{"compound": "AuIn2", "space_group": "I4/mcm", "method": "HSE06", "density of states within about 0.4 eV of the Fermi energy [states/eV per atom]": 0.312}
{"compound": "GeInN2Ti4", "space_group": "P-6m2", "system": "sulfur replacing nitrogen, site fraction 1/8", "method": "r2SCAN+rVV10", "density of states within about 0.4 eV of the Fermi energy [states/eV per atom]": 0.574}
{"compound": "Ag3Ba2PdSb4", "space_group": "P-4m2", "method": "r2SCAN+SOC", "remark": "doubtful", "density of states within about 0.4 eV of the Fermi energy [states/eV per atom]": 0.383}
{"compound": "CCrMoN", "space_group": "P-3m1", "system": "neutral native nitrogen interstitial, supercell size: 32 atoms", "method": "LAK", "density of states within about 0.4 eV of the Fermi energy [states/eV per atom]": 0.349}